Computed values

## aluminum arsenate [P3_121], absolute temperature 600 K
r²SCAN results
cubic-to-harmonic force ratio in percent at classical thermal displacements: 21
percent of heat-carrying phonon scattering due to four-phonon processes: 41
wave-like tunneling share of κ_L in percent: 31

## CrTa3(PO4)6 [R3]
r²SCAN+U and HSE06 results
high-frequency dielectric constant: 2.96
ε_ion: 6.06
optical refractive index: 1.72
optical anisotropy Δn: 0.025
reflectance R (hν < E_g): 0.070
high-frequency polarizability α_∞: 44.7 Å³ per formula unit

## hafnium diphosphide [Pnma]
r²SCAN results
remark: may be too low, without LO-TO splitting
frequency of the highest phonon mode: 408 1/cm

## CuSrP [P6_3/mmc]
r²SCAN results
298 K rms displacement ⟨u_c²⟩^(1/2) of strontium atoms: 0.087 Å
r.m.s. amplitude of thermal vibration of Sr transverse to the c-axis at T = 298 K: 0.086 Å
298 K rms displacement ⟨u_c²⟩^(1/2) of copper atoms: 0.093 Å
r.m.s. amplitude of thermal vibration of Cu transverse to the c-axis at T = 298 K: 0.088 Å
298 K rms displacement ⟨u_c²⟩^(1/2) of phosphorus atoms: 0.097 Å
r.m.s. amplitude of thermal vibration of P transverse to the c-axis at T = 298 K: 0.074 Å

## calcium hydroxychloride [P6_3mc]
r²SCAN results
single-crystal elastic constant C11: 87.9 GPa
single-crystal elastic constant C12: 37.5 GPa
single-crystal elastic constant C13: 30.0 GPa
single-crystal elastic constant C33: 56.5 GPa
single-crystal elastic constant C44: 20.6 GPa

## Sn2BaF6 [C2/c]
r²SCAN results
remark: has imaginary modes; without LO-TO splitting
top zone-centre optical mode: 468 1/cm

## TaCrMn2O6 [R3]
r²SCAN+U and HSE06 results
total (electronic + ionic) dielectric constant: 21.8

## rhombohedral Ca3SiO5 [R3m]
r²SCAN results
average linear CTE at 1000 K: 10.8 ppm/°C
average linear CTE at 1300 K: 10.9 ppm/°C